Calculated properties

- 4H-SiC (P63mc), Mg on Si's site next to S on C's site, 4H polytype, charge 0, on the Si site with 4 C at 1.88 to 1.89 Å and the C site with 4 Si at 1.89 Å: r²SCAN ⟨q$_{Bader}$⟩ over 3 C atoms at 2.4 Å from the defect centre -2.75 e, ⟨q$_{Bader}$⟩ over 3 Si atoms at 2.8 Å from the defect centre 2.71 e, ⟨q$_{Bader}$⟩ over 4 C atoms at 3.3 Å from the defect centre -2.73 e, ⟨q$_{Bader}$⟩ over 3 Si atoms at 3.7 Å from the defect centre 2.73 e, Bader atomic charge at a single C site (distance to defect centre: 3.8 Å) -2.73 e, Bader atomic charge at a single C site (distance to defect centre: 4.2 Å) -2.73 e
- Nb atom dissolved interstitially in amorphous W$_{50}$Si$_{20}$N$_{30}$, starting positions at the largest voids, after relaxation, mean over sites: r²SCAN (remark: a learned potential made the glass) q$_{Bader}$(Nb) at the lowest-barrier saddle point 1.24 e, V$_{Bader}$(Nb) at the lowest-barrier saddle point 13.3 Å³, magnetic moment of Nb at the saddle point of the jump with the lowest migration barrier 0 μ_B, nearest-neighbour distance of Nb at the saddle point of the lowest-barrier hop 2.08 Å
- Cl substituting for Si at the coincidence interface of tetragonal MoSi$_2$(110) with Ru(0001), areal solute density 1/1.24 nm⁻², commensurate 7:19 surface cells, θ = 4.2°, ε(Ru) = 1.6%, 1.3%: PBEsol (remark: the same calculation in r2SCAN missed its lab check; an idealized interface, with no sites tried inside the Ru; the conductor would break within itself first) Rice-Wang change in work of separation per solute atom, solute on the MoSi$_2$ fracture surface (negative if embrittling) -2.75 eV
- clean Si-Co-Si trilayer-terminated CoSi$_2$(111), Sn atom (in Cl2Sn; bonded to 2 Cl, and to Co of the surface) of reacted SnCl4 (split into Cl2Sn (on Co and Si) and 2 × Cl (on Co and Si)), adsorbed at an areal density of 0.91/nm²: RPBE ΔSCF on r²SCAN+rVV10 geometries (remark: its lab check passed, but had no case like this; its calibration, in a metal, may not carry over; other products may be lower) Sn 3d5/2 BE (vs. E$_F$, one-point calibration to experiment) 485.81 eV
- N$_2$O* → NO* + N* on Mo(110) already carrying 1.8 × 10¹⁴ CH$_2$CHCHCH$_2$/cm², periodic surface cell of 1.12 square nanometres: rev-vdW-DF2 (remark: the layer has a lower arrangement that the search missed; the layer rearranges into a higher form than its reference, and a lower one may exist) N–N separation in the transition state of the bond undergoing scission 1.79 Å, absolute value of the transition-state imaginary frequency, frozen slab 371 cm^-1, total net Bader charge of the adsorbed species in the TS geometry -1.80 e, ΔE$_{ZPE}$‡ for the forward reaction -0.03 eV
- N diffusion into the Al/Ni-terminated NiAl(110) surface, θ_N = 10.0 nm⁻² (7 atoms/cell), least-bound adatom, IS: lowest on-surface minimum, FS: lowest subsurface minimum at depth ≤ 2.15 Å, rest of the adlayer still adsorbed: BEEF-vdW + harmonic transition-state theory on rescaled rev-vdW-DF2 geometries and vibrations (remark: not checked against measurements; the layer reconstructs the surface, and other reconstructions may be lower; metastable, as a structure with a displaced host atom lies over 1 eV lower) log₁₀ k (T = 200 °C, k in s⁻¹) -6.1, log₁₀ k (T = 300 °C, k in s⁻¹) -2.8, log₁₀ k (T = 400 °C, k in s⁻¹) -0.5
- fluorinated m-ZrO$_2$($\bar{1}$11), F areal density 18.0 × 10¹⁴ cm⁻², reaction Zr* + 4 F* + Si(CH3)3(OCH3)(g) → Zr vacancy + ZrF3(OCH3)(g) + SiF(CH3)3(g) at a top Zr atom (originally bonded to 6 F; already out on the surface, 6.4 Å from its lattice site), restructured surface, 1.33 nm² supercell: r²SCAN+rVV10 (remark: this method missed its lab check on which materials etch; the surface has many rebuilt forms, and lower ones may exist; the surface is metastable, as it has a lower form) energy of the overall reaction per atom removed 2.36 eV
- O vacancy plus F close to the interface between monoclinic-phase HfO$_2$(001) and amorphous SiO$_2$, 0.5 Å from interface 2 in m-HfO$_2$: HSE06 (remark: one site in one model; not checked against measurements) energy released on binding a free F atom, with the defect in charge state 0 both before and after 5.55 eV
- amorphous Ga-Zn-O with Ga:Zn = 2:1, Ga atom (bonded to 4 O at 1.83 to 1.88 Å), melt-quench model no. 4, without defects: r²SCAN (remark: such values missed their lab check; a learned potential made the glass) ⁷¹Ga QCC (C_Q) 6.2 MHz, asymmetry parameter η of the electric field gradient tensor 0.24
- gaseous Ni(allyl)(hfac), name: (allyl)(hexafluoroacetylacetonato)nickel: G0W0@ωB97X-D3(BJ)//ωB97X-D3(BJ) (remark: not checked against measurements) negative of the energy of occupied level 1 relative to vacuum, counted from the highest, degenerate levels grouped 8.6 eV, negative of the energy of occupied level 2 relative to vacuum, counted from the highest, degenerate levels grouped 8.8 eV, negative of the energy of occupied level 3 relative to vacuum, counted from the highest, degenerate levels grouped 9.0 eV, negative of the energy of occupied level 4 relative to vacuum, counted from the highest, degenerate levels grouped 9.5 eV, negative of the energy of occupied level 5 relative to vacuum, counted from the highest, degenerate levels grouped 9.6 eV, negative of the energy of occupied level 6 relative to vacuum, counted from the highest, degenerate levels grouped 9.6 eV
- (010) β-Ga$_2$O$_3$ hydroxylated to 5.8 bridging and 5.8 terminal OH/nm², C atom (in CHO2; bonded to H and 2 O) of reacted HCOOH (split into CHO2 (on Ga) and H (on O)), adsorbed at an areal density of 0.73/nm²: r²SCAN ΔSCF on r²SCAN+rVV10 geometries (remark: not checked against measurements; other products may be lower) C 1s initial-state CLS relative to the C bonded to H and 2 O in the free HCOOH molecule -0.09 eV
- a-InGaZnO (In:Ga:Zn = 2:1:3), In atom (bonded to 6 O; 2.46 Å from the defect) at interstitial H (charge -1; as a hydroxyl; nearest metals In at 2.3 Å, In at 2.5 Å, Zn at 2.5 Å, Zn at 2.6 Å and Zn at 2.7 Å): r²SCAN (remark: not checked against measurements; a learned potential made the glass; metals trap two of the electrons, and in HSE06 such forms are almost never as stable as charge +1; without the cell's charged background, about 0.2 eV higher per unit of positive charge; with the core hole its sign may differ) initial-state ΔBE(In 1s) vs. the In mean in the defect-free film 0.22 eV, In 1s BE shift (initial state only, same atom, defective minus pristine) 0.10 eV
- zircon (ZrSiO$_4$), defect pair of a vacancy on the O sublattice and an Al substitutional on Si, charge +1, atom: Zr with 7 O at 2.02 to 2.28 Å, 2.3 Å from the defect: r²SCAN ΔSCF (remark: such values missed their lab check, which had only other elements) Zr 3d core-electron binding energy shift (ΔCEBE) relative to the pristine lattice 0.50 eV, Zr 3d BE shift due to initial-state effects, relative to the perfect lattice 0.53 eV, core-hole screening component of the zirconium 3d XPS chemical shift vs. the defect-free crystal -0.03 eV
- Si(100)-(2×1) with the dangling bond of every dimer atom saturated by one F, N atom (in C2H6N; bonded to 2 C, and to Si of the surface) of reacted Sn(NMe2)4 (split into C6H18FN3Sn (with F from the slab, with no bond to the surface) and C2H6N (on Si)), adsorbed at an areal density of 0.85/nm²: HSE06 ΔSCF on r²SCAN+rVV10 geometries (remark: its lab check passed, but had no case like this; other products may be lower) binding energy E$_b$ of the nitrogen 1s level with respect to the vacuum level of the surface without adsorbates (calibrated to one measured line) 404.07 eV
- reaction of HF and H$_3$O⁺ with GeH(GeH$_3$)$_2$-GeH$_3$ in water breaking the Ge-Ge bond (cluster model of Ge), 3 further explicit H2O molecules, [etchant] 1 M, preassociated, dissociative path: r²SCAN-D4/SMD//B3LYP-D4 (remark: this method missed its lab check; no saddle was found, so a constrained structure stands in for it) Gibbs free energy ΔG at 25 °C of the second transition state, in which the Ge–F bond forms and hydrogen is transferred, referenced to infinitely separated reactants 137.0 kJ mol⁻¹
- diamond-cubic Ge (Fd$\bar{3}$m, no. 227), substitutional Ir, charge state q = 0, spin S = 1/2: PBEsol (remark: from a small supercell, whose images affect the defect strongly; the host's gap nearly or wholly closes in this functional; sensitive to a small gap between the defect's levels) on-site force constant of Ir along the softest direction 16.6 eV/Å², on-site force constant of Ir along the intermediate principal axis 16.6 eV/Å², maximum principal value of the onsite force-constant tensor Φ$_{ii}$ of the iridium atom 18.1 eV/Å²